DFT results

gaseous Hf(EtCp)⁻, triplet, anion of: (ethylcyclopentadienyl)hafnium
functional: ωB97X-D3(BJ)
remark: a ground state's spin is unsure
Hf Hirshfeld charge: -0.37 e
Hirshfeld fragment charge q(EtCp): -0.63 e
integrated spin density on the Hf atom (Hirshfeld partitioning): 1.39
Hirshfeld spin population on the ethylcyclopentadienyl ligand: 0.61

gaseous HfCp2F2⁻, doublet, anion of: bis(cyclopentadienyl)difluorohafnium
functional: ωB97X-D3(BJ)
remark: more diffuse functions might bind the anion more; the ion is at best metastable
Hf Hirshfeld charge: 0.49 e
Hirshfeld charge per Cp ligand: -0.38 e
Hirshfeld charge on each F atom: -0.37 e
integrated spin density on the Hf atom (Hirshfeld partitioning): 0.44
Hirshfeld spin population on each cyclopentadienyl ligand: 0.25
spin population (Hirshfeld) of each fluorine atom: 0.04